crystal	symmetry	system	functional	result
rock-salt SnTe	Fm-3m	(210) surface	r²SCAN	surface energy 0.23 J/m²
ordered Mg₀.₅Zn₀.₅Se	P4̄m2, no. 115	-	r²SCAN+rVV10	energy of formation -1.12 eV per atom